* ordered CdS0.75Se0.25 (P3m1, trigonal), at a pressure of 4 GPa: PBE lowest ω_opt(Γ) (< 0 if imaginary) 25.08 cm-1
* ScVH2 (Pmmm, orthorhombic): PBE lowest ω_opt(Γ) (< 0 if imaginary) 165.2 cm-1
* Ca4ZnBi (P4mm, tetragonal): PET-MAD-S 1.6 (machine-learned potential) lowest ω_opt(Γ) (< 0 if imaginary) 67.37 cm-1
* ordered Ba0.5Sr0.5O (R-3m, rhombohedral), applied [0001]–[11-20] shear of +1.5%: PET-MAD-S 1.6 (machine-learned potential) lowest ω_opt(Γ) (< 0 if imaginary) 75.57 cm-1
* tetragonal YOCl (P4/nmm): PBEsol lowest ω_opt(Γ) (< 0 if imaginary) 98.54 cm-1, relative permittivity εr (electronic contribution, averaged over directions) 4.429, long-wavelength index of refraction (isotropic average) 2.105, double refraction (ne − no) -0.063
* AgO4I (I-42m, tetragonal), -0.5% (001) biaxial strain: vdW-DF-C09 lowest ω_opt(Γ) (< 0 if imaginary) 72.20 cm-1
* ordered Al0.75In0.25P (P-43m, cubic), uniaxial strain ε = -1% along [001]: GFN1-xTB (tight binding) lowest ω_opt(Γ) (< 0 if imaginary) 78.07 cm-1
* Li7Mg (P-6m2, hexagonal): MACE-MPA-0 (machine-learned potential) lowest ω_opt(Γ) (< 0 if imaginary) 91.59 cm-1
* Sr2SbNbO6 (P4/mmm, tetragonal): SevenNet-l3i5 (machine-learned potential) lowest ω_opt(Γ) (< 0 if imaginary) -86.40 cm-1
* wurtzite AlN (P6_3mc, hexagonal), uniaxial strain ε = -0.8% along [0001]: PBE lowest ω_opt(Γ) (< 0 if imaginary) 237.0 cm-1
* NbO (Pm-3m), +2% biaxial strain in the (001) plane: MACE-MPA-0 (machine-learned potential) lowest ω_opt(Γ) (< 0 if imaginary) 29.34 cm-1
* TiCo2Al (P4/mmm, tetragonal): r2SCAN lowest ω_opt(Γ) (< 0 if imaginary) 200.9 cm-1
* ScInSe2Te (R3m, rhombohedral): r²SCAN+rVV10 lowest ω_opt(Γ) (< 0 if imaginary) 17.98 cm-1
* InGaAl2Se6 (R3, rhombohedral): MACE-MPA-0 (machine-learned potential) lowest ω_opt(Γ) (< 0 if imaginary) 39.95 cm-1
* CoRhAl2 (P4/mmm, tetragonal): PET-OMat-S (machine-learned potential) lowest ω_opt(Γ) (< 0 if imaginary) 163.9 cm-1
* full-Heusler NbFe2Al (Fm-3m, cubic), -0.75% (001) biaxial strain: PBEsol lowest ω_opt(Γ) (< 0 if imaginary) 236.8 cm-1